Calculated properties

Within DFT-HSE06, a lateral Se divacancy within one Se sublayer of unsupported monolayer 2H-MoSe$_{2}$ (remark: not checked against measurements) is found to have a formation energy when neutral (from solid Se) of 5.65 eV, a formation energy when neutral (Mo-rich) of 3.34 eV and a formation energy when neutral (Se-rich) of 5.65 eV. Within r²SCAN with semicore states, an O atom (bonded to 2 In, 1 Ga and 1 Zn at 1.91 to 2.54 Å) in a-InGaZnO$_{4}$ cooled at a rate of 3 × 10¹² K/s (defect-free, quenched sample 8) (remark: such values missed their lab check; a learned potential made the glass) is found to have a quadrupole coupling C_Q of ¹⁷O of 3.88 MHz. wurtzite Al0.83Sc0.17N with Gd on 2.08% of the cation sites (stress-free, one quasi-random Al39Sc8GdN48 cell) was studied in DFT (LDA) (remark: the same calculation in r2SCAN+rVV10 missed its lab check), where its optical permittivity perpendicular to c equals 5.03 and its optical permittivity along c equals 5.24. An O atom (bonded to 1 Ga and 2 Zn; 3.61 Å from the defect) at interstitial H (charge +1; as a hydroxyl; nearest metals Zn at 2.4 Å, Zn at 2.5 Å, Zn at 2.5 Å, Zn at 2.6 Å and Ga at 2.8 Å) in non-crystalline In–Ga–Zn oxide with [In]:[Ga]:[Zn] = 1:3:6 was studied in DFT-r2SCAN (remark: not checked against measurements; a learned potential made the glass; without the cell's charged background, about 0.2 eV higher per unit of positive charge; with the core hole its sign may differ), where its initial-state O 1s binding-energy shift (relative to its element's mean in the defect-free film) equals -0.21 eV and its initial-state O 1s binding-energy shift (relative to the same atom without the defect) equals 0.04 eV. gaseous MgBr(OH) (name: bromo(hydroxo)magnesium) was studied in ωB97X-D3(BJ), where its Hirshfeld charge on the Mg atom equals 0.72 e, its Hirshfeld charge on the Br atom equals -0.34 e and its Hirshfeld charge on the hydroxo ligand equals -0.38 e. Cu on Zr's site in HfZrO4 (P21) (an ordered alloy) was studied in r²SCAN with HSE06 band edges (remark: less sure for a partly filled d or f shell; the carriers may be the host's own; a charge may not be stable; the host's gap may be too narrow; this method missed its lab check), where its transition level above valence band (+3/+2) equals 0.52 eV, its transition level below conduction band (+3/+2) equals 5.18 eV, its transition level above valence band (+2/+1) equals 0.65 eV and its transition level below conduction band (+2/+1) equals 5.06 eV. An In atom (with a share of the trapped electrons; neighbours O at 2.10, 2.12, 2.20, 2.30 and 2.39 Å; nearest metal In at 3.15 Å; 2.09 Å from the defect) at an O vacancy (charge 0; the missing O was bonded to 3 In; nearest metals In at 1.7 Å, In at 2.1 Å, In at 2.1 Å, In at 3.1 Å and In at 3.6 Å) in non-crystalline In–Ga–Zn oxide with [In]:[Ga]:[Zn] = 10:1:1 was studied in DFT-r2SCAN (remark: not checked against measurements; a learned potential made the glass; with the core hole its sign may differ), where its initial-state In 1s binding-energy shift (relative to its element's mean in the defect-free film) equals 0.51 eV and its initial-state In 1s binding-energy shift (relative to the same atom without the defect) equals 0.51 eV. Within DFT-PBEsol, polar orthorhombic (Pca21) Hf0.5Zr0.5O2 with Ca on 3.12% of the cation sites and compensating vacancies on 1.56% of the O sites (clamped to the polar phase's (001) plane at -2% biaxial strain, in its own lowest orientation, one quasi-random Zr16Hf15CaO63 cell) (remark: not checked against measurements) is found to have an energy relative to the polar Pca21 film of -23.7 meV per formula unit. Within harmonic transition-state theory on RPBE//rev-vdW-DF2, the reaction SiCl2I2* → SiClI2* + Cl* on Si-terminated IrSi(011) (axes b < a < c) (remark: only an estimate, as no saddle converged; the reactant is unbound in this method, so this means little) is found to have a log10 of the forward rate constant in s⁻¹ (200 °C) of 5.4, a log10 of the forward rate constant in s⁻¹ (300 °C) of 6.8 and a log10 of the forward rate constant in s⁻¹ (400 °C) of 7.8. A C atom (in C7H15N2, which has no bond to the surface; bonded to 3 H and N; one of 2 alike) of reacted N,N'-dimethyl-2,4-pentanediimine (enamine) (turned into C7H15N2 (with H from the slab, with no bond to the surface)) on α-cristobalite SiO2(101) with 4.9 single silanols per nm² (coverage 0.61 per nm²) was studied in r²SCAN ΔSCF on r²SCAN+rVV10 geometries (remark: not checked against measurements; other products may be lower), where its core-level C 1s binding-energy shift (relative to C bonded to 3 H and N in gaseous Hnacnac, 1.45 Å from its heavy neighbour) equals 1.10 eV, its initial-state part of the C 1s shift (relative to C bonded to 3 H and N in gaseous Hnacnac, 1.45 Å from its heavy neighbour) equals 1.63 eV and its final-state (screening) part of the C 1s shift (relative to C bonded to 3 H and N in gaseous Hnacnac, 1.45 Å from its heavy neighbour) equals -0.53 eV. Within transition-state theory on PBEsol with r²SCAN+rVV10's prefactor, a single Ru adatom on Cu(111) under 3% of biaxial tension (remark: not checked against measurements; only a scale, as the barrier is under 3 kT) is found to have a rate per path of hopping in the easiest direction (25 °C) of 1e+12 s⁻¹, a rate per path of hopping in the easiest direction (100 °C) of 1.2e+12 s⁻¹, a rate per path of hopping in the easiest direction (250 °C) of 1.3e+12 s⁻¹ and a rate per path of hopping in the easiest direction (400 °C) of 1.4e+12 s⁻¹. Within PBE0-D3(BJ)//ωB97X-D3(BJ), the gas-phase dissociation SnCpMe3 → SnMe3 + Cp (remark: not checked against measurements) is found to have a bond dissociation energy at 0 K of 2.40 eV. Within ωB97X-D3(BJ), gaseous As(CF3)⁻ (doublet, anion of: (trifluoromethyl)arsenic) is found to have a Hirshfeld charge on the As atom of -0.58 e, a Hirshfeld charge on the trifluoromethyl ligand of -0.41 e, a Hirshfeld spin population on the As atom of 0.91 and a Hirshfeld spin population on the trifluoromethyl ligand of 0.09. The N self-interstitial in w-AlN (in its lowest form at each charge) was studied in DD-r²SCAN (remark: not checked against measurements), where its relaxation volume (charge -1, Fermi level at the valence band top) equals 10.0 Å³, its relaxation volume (charge -1, Fermi level at the conduction band bottom) equals 3.0 Å³, its slope of the formation energy with tensile biaxial strain in the (001) plane (charge -1, Fermi level at the valence band top) equals -341 meV/%, its slope of the formation energy with tensile strain under uniaxial stress along [100] (charge -1, Fermi level at the valence band top, minimum over orientations) equals -156 meV/% and its slope of the formation energy with tensile strain under uniaxial stress along [100] (charge -1, Fermi level at the valence band top, maximum over orientations) equals -51 meV/%. Hf$_{0.5}$Zr$_{0.5}$O$_{2}$:Ge (Pca2₁, Ge on 9.38% of cation sites) (stress-free, one quasi-random Zr15Hf14Ge3O64 cell, uniform polarization reversal with oxygen crossing the cation planes, through Pbcm) was studied in DFT-r2SCAN (remark: the same calculation in r2SCAN+rVV10 missed its lab check; real films switch at far lower fields), where its intrinsic coercive field from the path's steepest slope (forward) equals 20.3 MV/cm and its intrinsic coercive field from the path's steepest slope (backward) equals 20.5 MV/cm. Within scalar-relativistic ωB97M-V, an isolated pair of neutral I and Lu atoms (lowest electronic state found, relative to the separate atoms) (remark: not checked against measurements) is found to have an interaction energy (1.5 Å apart) of 41.56 eV, an interaction energy (1.6 Å apart) of 27.95 eV, an interaction energy (1.8 Å apart) of 11.21 eV, an interaction energy (2 Å apart) of 2.800 eV, an interaction energy (2.2 Å apart) of -1.401 eV and an interaction energy (2.4 Å apart) of -3.373 eV. ion-pair production in the gas phase (e + HfF$_{3}$Cl → HfF$_{3}$⁺ + Cl⁻ + e) was studied in B2GP-PLYP-D3(BJ)//ωB97X-D3(BJ) (remark: not checked against measurements), where its thermochemical threshold energy at 0 K equals 9.85 eV. Within harmonic transition-state theory on RPBE//rev-vdW-DF2, the reaction Ti(N(CH3)2)(Cp)* → Ti(N(CH3)2)* + (Cp)* on N/Ti-terminated TiN(100) is found to have a log10 of the forward rate constant in s⁻¹ (200 °C) of -15.3, a log10 of the forward rate constant in s⁻¹ (300 °C) of -10.2, a log10 of the forward rate constant in s⁻¹ (400 °C) of -6.7 and a log10 of the backward rate constant in s⁻¹ (300 °C, per site at unit coverages) of 7.5. Within DFT-r2SCAN, heavily arsenic-doped germanium (Fd-3m, 3.12% of sites substituted, 1.4×10²¹ cm⁻³) (periodic array of neutral dopants, at the undoped r2SCAN lattice, no spin-orbit coupling, conduction band edge taken at L) (remark: not checked against measurements) is found to have a shift of the valence band edge on doping (aligned at the host's cores) of -0.116 eV, a spectral weight kept by the valence band edge of 98 %, a share of the valence band edge on As of 2.7 %, a shift of the conduction band edge on doping (aligned at the host's cores) of -0.143 eV, a spectral weight kept by the conduction band edge of 98 % and a share of the conduction band edge on As of 3.5 %. Ru incorporated on the Al sublattice in sapphire (Al$_{2}$O$_{3}$) (net spin 1 μB at charge -2 and 2 μB at charge -3, in a metastable form at charge -2) was studied in DFT-r2SCAN (remark: one charge is never the lowest (negative U); such energies were too low in their lab check), where its vertical photoionization energy (electron release from charge -3) equals 2.46 eV and its vertical emission energy if radiative (hole capture at charge -3) equals 4.69 eV. Within PBE0-D3(BJ)//ωB97X-D3(BJ), the gas-phase dissociative electron attachment e⁻ + HfCl3(NH2) → HfCl3⁻ + NH2 (remark: not checked against measurements) is found to have a thermochemical threshold energy at 0 K of 3.35 eV. A Hf atom (bonded to 4 O at 1.99 to 2.44 Å and 3 W at 2.92 to 3.69 Å; 2.7 Å into the amorphous HfO2 from the electrode's outer plane) in a stack of W(110)/a-HfO$_{2}$/W(110) was studied in PBEsol ΔSCF on r²SCAN geometries (remark: atoms' shifts narrowly missed their lab check; one small model of the interface; the stack has a lower, rebuilt form; a final state screened by an electron from the metal, up to 1 eV under the poorly screened one; the oxide's binding energies are probably too high), where its difference of the Hf 4f binding energy from that of gaseous HfF4 (the solid's counted from the Fermi level, and the gas's from the vacuum level) equals -9.07 eV. A Zn atom (neighbours O at 1.84, 1.92 and 1.95 Å; nearest metal In at 2.89 Å; 2.16 Å from the defect) at an O vacancy (charge +1; the missing O was bonded to 1 In, 1 Ga and 2 Zn; nearest metals Ga at 1.7 Å, Zn at 2.2 Å, In at 2.4 Å, Zn at 2.9 Å and Ga at 3.2 Å) in non-crystalline In–Ga–Zn oxide with [In]:[Ga]:[Zn] = 1:1:2 was studied in DFT-r2SCAN (remark: a learned potential made the glass; this form is never the stable one in HSE06), where its net s spin on the atom (in its PAW sphere) equals 0.006 electrons, its net p spin on the atom (in its PAW sphere) equals 0.017 electrons and its net d spin on the atom (in its PAW sphere) equals 0.014 electrons. the association complex formed by IrF$_{6}$ and Al(CH$_{3}$)$_{2}$Cl in the gas phase before they exchange ligands to yield IrClF$_{5}$ and Al(CH$_{3}$)$_{2}$F (quartet) was studied in PBE0-D3(BJ)//ωB97X-D3(BJ) (remark: not checked against measurements; strong spin-orbit coupling is left out), where its enthalpy at 298 K relative to the separated reactants equals -165.1 kJ/mol.